Compound  Symmetry  Theory  Energy of formation [eV per atom]
Tb₄Se₅  I4/m  r²SCAN  -2.17
SrGaTaO₅  C2/c  r²SCANh  -2.96
InAl2P3  Imm2  r²SCANh  -0.64
MgCdZn2O4  Pc  HSE  -1.70
Hf5Sn2  Cmcm  r²SCAN  -0.29
2H-CuScO2  P63/mmc  HSEsol  -2.60
GeNbTe6  Pm  r²SCAN+rVV10  -0.14
ordered Mg₀.₅Cd₀.₅O  R3̄m  r²SCAN  -2.06
CdInSbTe  Pmm2  HSEsol  -0.31
NiCoV₄O₁₂  C2  r²SCAN+U  -2.12
Sc₂Ti₆O  P3̄m1  r²SCAN  -0.61
FePd₅  Cmmm  r²SCAN  -0.14